With r²SCAN, we obtain for an ErOsIr(121) slab (space group No. 74) an E_surf of 2.3 J/m².